First-principles data

- cubic silicon (Si) in Fd-3m, brittle cleavage along a (111) sheet of Sn solutes occupying Si lattice sites, Sn areal density 1.95 nm⁻², i.e. 1 per 4 in-plane primitive cells, uncharged cell, interlayer spacing 2.36 Å at the cut: r2SCAN rigid decohesion energy at an opening of 0.25 Å 0.239 J m-2, rigid decohesion energy at an opening of 0.45 Å 0.616 J m-2, rigid decohesion energy at an opening of 0.61 Å 0.953 J m-2, rigid decohesion energy at an opening of 0.65 Å 1.038 J m-2, rigid decohesion energy at an opening of 0.9 Å 1.553 J m-2, rigid decohesion energy at an opening of 1.4 Å 2.408 J m-2